DFT results

* Al3 Ni1 Rh1 Ru1 in #99: PET-OMat-S (machine-learned potential) E_f -0.82 eV/atom
* Al1 Lu1 Sn1 in #74: revPBE E_f -0.28 eV/atom